{"formula": "ordered Mg0.5Zn1.5IrSi", "sg": "P3m1", "case": "Ir-193 Moessbauer spectrometry", "xc": "r2SCAN meta-GGA", "mean isomer shift against Ir metal [mm/s]": 0.63}
{"formula": "Al12InMg16", "sg": "Cm", "xc": "r2SCAN meta-GGA", "nearest neighbours (Al–Al) [Å]": 2.66, "nearest neighbours (Mg–Al) [Å]": 2.86, "nearest neighbours (In–Al) [Å]": 2.88, "nearest neighbours (Mg–Mg) [Å]": 3.02}
{"formula": "Nb2TaSe2S4", "sg": "P3m1", "xc": "r2SCAN+rVV10", "electrons per atom (filled shells, Ta 5d)": 3.9, "electrons per atom (filled shells, Nb 4d)": 4.0, "electrons per atom (filled shells, Se 4p)": 4.3, "band centre from the Fermi level (filled shells, Se 4p) [eV]": -3.08, "electrons per atom (filled shells, S 3p)": 4.4, "band centre from the Fermi level (filled shells, S 3p) [eV]": -3.18}
{"formula": "Sn2GaInS5", "sg": "Cmc21", "xc": "r2SCAN+rVV10", "density [g/cm³]": 4.70}